Compound & Space group & System & Functional & Remark & Result \\
\hline
Sr6ZrO8 & Fm-3m & - & GGA-PBEsol & - & mean electronic dielectric constant ε$_∞$ 3.686; long-wavelength index of refraction (isotropic average) 1.920; extraordinary minus ordinary refractive index 0.000 \\
indium gallium phosphide (InGa$_2$P$_3$) & Cc & - & r²SCAN & - & mean electronic dielectric constant ε$_∞$ 9.559; long-wavelength index of refraction (isotropic average) 3.092 \\
lanthanum yttrium tantalum oxide (LaYTa$_2$O$_8$) & P2 & -2.4% biaxial strain in the (001) plane & r²SCAN+D3(BJ) & - & mean electronic dielectric constant ε$_∞$ 4.369; long-wavelength index of refraction (isotropic average) 2.090 \\
sodium tin fluoride (Na$_2$SnF$_6$) & P-31m & - & GGA-PBEsol & - & mean electronic dielectric constant ε$_∞$ 2.038; long-wavelength index of refraction (isotropic average) 1.428; extraordinary minus ordinary refractive index 0.004 \\
KNaLi$_2$Be$_4$Sb$_3$P & Cm & - & GGA-PBEsol & doubtful & mean electronic dielectric constant ε$_∞$ 9.898; long-wavelength index of refraction (isotropic average) 3.146 \\
Na$_2$BF$_5$ & I4$_1$/amd & - & r²SCAN+D3(BJ) & - & mean electronic dielectric constant ε$_∞$ 1.685; long-wavelength index of refraction (isotropic average) 1.298; extraordinary minus ordinary refractive index -0.009 \\
Ba$_2$TlO$_3$Br & P4/nmm & - & GAM & doubtful & mean electronic dielectric constant ε$_∞$ 4.958; long-wavelength index of refraction (isotropic average) 2.227 \\
LiCuInAlTe$_4$ & I-4 & - & GGA-PBEsol & doubtful & mean electronic dielectric constant ε$_∞$ 9.155; long-wavelength index of refraction (isotropic average) 3.026 \\